Computed values

According to r2SCAN, BeCdGeS2O2 (space group C2) has a static dielectric constant ε_0 of 11.2.

According to PBEsol, CsNaOsO4 (space group I-4) (-1% biaxial strain in the (100) plane) (remark: doubtful) has a static dielectric constant ε_0 of 4.8.

At the PBEsol level, indium gallium zinc oxide (space group R3m) (-3% uniaxial strain along [11-20]) (remark: doubtful) shows a static dielectric constant ε_0 of 11.4.

At the r2SCAN level, cotunnite-type CaCl2 (space group Pnma) shows a static dielectric constant ε_0 of 12.9. When CaCl2 (deformed rutile, Pnnm) is measured, the static permittivity is 10.5.

According to PBEsol, CsRbH4N2 (space group Pm) (+3% biaxial strain in the (001) plane) has a static dielectric constant ε_0 of 17.6.

According to r2SCAN+D4, CdLuNO (space group Pmma) (remark: doubtful) has a static dielectric constant ε_0 of 18.5.

At the PBEsol level, YScInN3 (space group I4mm) (remark: doubtful) shows a static dielectric constant ε_0 of 80.1.

At the PBEsol level, ZrSn2O6 (space group P-31m) shows a static dielectric constant ε_0 of 19.3.

At the PBEsol level, LiBrF4 (space group I-4) shows a static dielectric constant ε_0 of 4.7.

At the r2SCAN level, KNa4CuO2Se (space group P4/mmm) (+3% uniaxial strain along [001], other dimensions held) shows a static dielectric constant ε_0 of 8.1.

According to PBEsol, LuScSi2O7 (space group C2) has a static dielectric constant ε_0 of 9.9.

At the r2SCAN level, MgLa2SiO6 (space group R-3) shows a static dielectric constant ε_0 of 24.6.

According to r2SCAN+D3(BJ), Mg2HgZnTe4 (space group Pmm2) (+0.8% biaxial strain in the (100) plane) has a static dielectric constant ε_0 of 10.9.

At the PBEsol level, hafnium(IV) sulfide (space group Pbca) (remark: doubtful) shows a static dielectric constant ε_0 of 24.7. Measurements on HfS2 (CdI2 type, P-3m1) find a static permittivity of 20.5 (in the basal plane, 298 K, infrared reflectance).

At the PBEsol level, Ag2ZnSiSe4 (space group Pc) (remark: doubtful) shows a static dielectric constant ε_0 of 10.9.

According to PBEsol, Cs4AuCuAs2 (space group C2/m) (remark: doubtful) has a static dielectric constant ε_0 of 14.1.

According to PBEsol, Ba2Sr2Ti2Te7Se (space group P1) (remark: doubtful) has a static dielectric constant ε_0 of 16.4.

At the PBEsol level, Li2Ga2S3Se (space group C2) (+6.75% shear strain between [001] and [010]) shows a static dielectric constant ε_0 of 8.2.

According to r2SCAN, MgInAlTe4 (space group I-4) (+2% uniaxial strain along [100]) has a static dielectric constant ε_0 of 9.4.

According to r2SCAN, NaSr2TlCl6 (space group R3) has a static dielectric constant ε_0 of 7.3.

According to r2SCAN+D3(BJ), RbBrF2 (space group R-3m) (-1.5% biaxial strain in the (0001) plane) has a static dielectric constant ε_0 of 4.9.

At the PBEsol level, LiSrBi (space group P4/nmm) (remark: doubtful) shows a static dielectric constant ε_0 of 22.9.

At the PBEsol level, Rb3Sc2AlSb3H3 (space group R3) shows a static dielectric constant ε_0 of 10.6.

At the PBEsol level, Li2LuO6Br (space group R-3) (at 8 GPa) shows a static dielectric constant ε_0 of 14.4.

According to r2SCAN, Al4S2TeSe3 (space group P1) has a static dielectric constant ε_0 of 7.9.

At the r2SCAN level, silicon(IV) sulfide (space group P3_221) (at 3 GPa) shows a static dielectric constant ε_0 of 8.5.

According to PBEsol, Cs4ZnP2 (space group R-3m) (+0.8% biaxial strain in the (0001) plane) (remark: doubtful) has a static dielectric constant ε_0 of 9.7.

At the r2SCAN level, LiVF6 (space group C2/m) (+1.2% uniaxial strain along [001]) shows a static dielectric constant ε_0 of 7.3.

At the PBEsol level, RbNaAuAs (space group Ama2) (remark: doubtful) shows a static dielectric constant ε_0 of 19.5.

At the r2SCAN level, KLaSrF6 (space group P3) (remark: doubtful) shows a static dielectric constant ε_0 of 11.0.

According to PBEsol, K2Li2Cd2Se3S (space group C2) (on the lattice of Rb2Li2Cd2Se3S) has a static dielectric constant ε_0 of 16.1.

At the PBEsol level, Ba2AgAs (space group R-3m) (remark: doubtful) shows a static dielectric constant ε_0 of 18.6.